RbTlSc2Te4 (P-6m2) | r²SCAN | bulk modulus: 34 GPa
La2Ni3MnGe4 (P-4m2) | r²SCAN | bulk modulus: 108 GPa
YGe3O6H3 (R3m) | r²SCAN | volume: 14.6 Å³ per atom
ordered Zn0.5Hg0.5S0.25Se0.75 (R3m) | mBJ | theoretical smallest direct gap: 0.880 eV
Cr2TaZrC4 (P2/m) | r²SCAN (remark: not the ground state) | magnetic moment: 0.55 μB per atom
Ba4Ti3Se10 (I4/mmm) | GGA-PBEsol | formation energy: -1.56 eV per atom
ordered NaAuSe0.5S2.5 (C2) | GGA-PBEsol (remark: doubtful) | electron effective mass: 0.48 electron masses
Ta2WO8 (Cm) | r²SCAN (remark: doubtful: it includes the strain energy of another functional's geometry) | formation energy: -2.77 eV per atom
In5GaP3Sb3 (P3m1) | SCAN (remark: doubtful: it includes the strain energy of another functional's geometry) | formation energy: -0.22 eV per atom
MnFePdNi (P2/m) | WC (remark: not the ground state) | magnetic moment: 1.80 μB per atom
BaP2O4H4 (Ccce), +1% uniaxial strain along [001], other dimensions held | rev-vdW-DF2 | theoretical band gap: 4.94 eV
CsRbNbCl4Br2 (I-4m2), uniaxial strain ∥ [001]: +3% | r²SCAN | mean transverse strain: -0.818 %
Y5HfN6 (C2/m) | GGA-PBEsol | density of states within about 0.4 eV of the Fermi level: 0.122 states/eV per atom | shear modulus (Hill average): 140.5 GPa | Young's modulus (Hill average): 337.6 GPa | Poisson's ratio (Hill average): 0.201 | longitudinal speed of sound in a polycrystal: 7.248 km/s | transverse speed of sound in a polycrystal: 4.433 km/s
HgZn2SeTe2 (P3m1) | GGA-PBEsol | formation energy: -0.32 eV per atom
Sn6Ge5Pb (P3m1) | GGA-PBEsol | volume: 30.0 Å³ per atom
K2MgBr2Cl2 (I4/mmm) | GGA-PBEsol | volume: 28.4 Å³ per atom